DFT results

Calculations on the aqueous equilibrium [Hf(C6H4O2)(OH)2(H2O)2] ⇌ [Hf(C6H4O2)(OH)3(H2O)]⁻ + H⁺ (ligand, in any protonation state: catecholate) with DLPNO-CCSD(T)/CBS//B3LYP-D4 plus ωB97M-V/SMD solvation with no outer waters and a literature proton hydration energy (remark: the same calculation in ωB97M-V/SMD missed its lab check; the method's mean absolute error on like measurements is 4.4 log units) yield a pKa (25 °C) of 6.0.
With optB88-vdW//rev-vdW-DF2, we obtain for the reaction Pt(MeCp)(CH2)(CH3)2* → Pt(MeCp)(CH3)2* + CH2* on Si-terminated PtSi(011) (axes b < a < c) (remark: the same calculation in rev-vdW-DF2 missed its lab check; the barrier may be far too high, as the path may not begin at the reactant's lowest pose) an intrinsic activation energy of the surface step, from the adsorbed reactant of 1.25 eV.
With ωB97M-V//r2SCAN+rVV10, we obtain for the reaction Al(OCH3)* + F* + Si(CH3)3(OCH3)(g) → Al(OCH3)2* + SiF(CH3)3(g) at a top Al atom (originally bonded to 2 O and 2 F) on amorphous Al2O3 with 7.2×10¹⁴ F atoms/cm² (lateral cell area of 1.11 nm²) (remark: not checked against measurements; one patch of a glass that a learned potential made; the surface is metastable, as it has a lower form) a ligand uptake energy (negative = exothermic) of 0.00 eV.
Calculations on an O atom (bonded to 1 In and 3 Ga at 1.93 to 2.44 Å) in amorphous InGaZnO4 (cooled at 270 K/ps) (defect-free, quenched sample 4) with r²SCAN (remark: such values missed their lab check; a learned potential made the glass) yield a C_Q (e²qQ/h) of ¹⁷O of -3.42 MHz and a quadrupolar asymmetry parameter ηQ of 0.66.
With transition-state theory on r2SCAN+rVV10, we obtain for the reaction SiH3Cl(g) → SiH3* + Cl* (dissociative adsorption) at two bonded surface atoms (bare Si and bare Si) on Si(110) surface with its remaining dangling bonds terminated by H (1.25 nm² slab cell) (remark: this method missed its lab check on barriers) a lg(k/s⁻¹), adsorbed state → TS, at 800 °C of 11.2 and a lg(k/s⁻¹), adsorbed state → TS, at 1000 °C of 11.3.
Calculations on polar orthorhombic (Pca21) HfO2 with Sc on 3.12% of the cation sites and H on 1.56% of the anion sites (fully relaxed, single Hf31ScO63H SQS) with HSE (remark: not checked against measurements) yield an a-axis lattice parameter of 5.240 Å, a b of 5.033 Å and a lattice constant c of 5.063 Å.
With RPBE//rev-vdW-DF2, we obtain for the elementary step CH3N(C)CH3* + * → CH3N(C)CH2* + H* on Co(0001) an intrinsic activation energy of the surface step, from the adsorbed reactant of 1.62 eV.
Calculations on W on Y's site in rhombohedral YOF [R-3m] with r²SCAN yield a QTAIM charge of the W atom with the defect in the -4 charge state of 0.22 e.
With ωB97M(2)//PBE0-D3(BJ), we obtain for the gas-phase reaction SiH3(OMe) → SiH2(OMe) + H a bond strength as the dissociation enthalpy at T = 298 K of 388.5 kJ mol⁻¹.
Calculations on substitutional nitrogen at the O site in the 180° polarization domain wall lying on (010) in Pca2_1 Hf0.5Zr0.5O2 (with the tetragonal pattern kept and the polar layers in register, cations ordered in planes that alternate along c, at +1% biaxial strain across the polar axis, charge -1, defect at (0.25, 0.75, 0.25) of the non-polar parent's cell, 3-fold O site, one defect per 53 Å² of wall, wall moving with oxygen staying in its cation tetrahedron) with r2SCAN+rVV10 (remark: not checked against measurements; the wall slides freely from some places; uncorrected for its images' field, which can attract the wall) yield an overall energy barrier for the domain wall to pass the defect, easier direction of 0.331 eV and a ΔE_barrier for the DW to pass the defect, overall, harder direction of 0.342 eV.
Calculations on Li2AgIn [F-43m] (r2SCAN structure) with PBEsol + Boltzmann transport with a constant mean free path (remark: not checked against measurements) yield an orbital magnetoresistance with the field perpendicular to the current (three-axis average, field × mean free path = 100 T nm) of 0.46 %, an orbital magnetoresistance with the field perpendicular to the current (three-axis average, field × mean free path = 1000 T nm) of 18 %, an orbital Δρ/ρ (B ∥ I, three-axis average, Bℓ = 100 T nm) of 0.31 % and an orbital Δρ/ρ (B ∥ I, three-axis average, Bℓ = 1000 T nm) of 9.6 %.
Calculations on the gas-phase reaction Ge(OMe)2 → Ge(OMe) + OMe with CCSD(T)//PBE0-D3(BJ) (remark: not checked against measurements) yield a bond strength as the dissociation enthalpy at T = 298 K of 388.7 kJ mol⁻¹.